First-principles data

Hf$_2$ZrTiO$_8$ (space group Pm), uniaxial strain ε = -0.8% along [010]
functional: DFT (PBEsol)
a-axis length: 5.325 angstrom
unit-cell edge length b: 3.365 angstrom
lattice parameter c: 7.604 angstrom
calculated density: 7.859 g/cm^3
mean nearest-neighbour distance: 2.022 angstrom
shortest center-to-vertex distance in the Ti coordination polyhedron: 1.950 angstrom

perovskite terbium chromite
functional: PBE+U
volume per atom: 11.4 A^3/atom